Computed values

DFT-PBEsol predicts that trigonal CoPd3Sn4 [P-3m1] (remark: without LO-TO splitting) has an ω_max(Γ) of 237 1/cm.

rev-vdW-DF2 predicts that rhombohedral LaFCl2 [R3m] (under uniaxial strain of +0.5% in the [1-100] direction) has an orientationally averaged effective hole mass (harmonic average) of 1.115 m_0, a strain energy of 0.145 meV/atom and a σ_uniaxial (tensile > 0) of 0.390 GPa.

DFT-PBEsol predicts that Mn3FeCo4 [I4/mmm] (remark: doubtful) has an electronic density of states near the Fermi level (within about 0.4 eV) of 1.004 states/eV per atom, a G_H of 155.4 GPa, a polycrystalline Young's modulus (Hill) of 377.1 GPa, a maximum zone-centre vibrational frequency of the computational cell of 297.8 1/cm, a maximum atom-resolved spin moment of 2.241 Bohr magnetons and a VRH Poisson's ratio of 0.213.

DFT-HSE06 predicts that trigonal CaMgCd2Al2 [P-3m1] has a calculated band gap of 0.00 eV.